Calculated properties

HSE06 hybrid DFT gives a Si dangling bond (backed by three Si, a centre of the Pb family) near the interface of Si(110)/SiO2 interface (EF at VBM(Si), relative to H2 molecules, site 0.9 Å into Si from interface 2) (remark: one site in one model; not checked against measurements) a formation energy from the H-passivated site (charge +1) of 0.88 eV, a formation energy from the H-passivated site (charge 0) of 1.03 eV and a formation energy from the H-passivated site (charge -1) of 2.16 eV.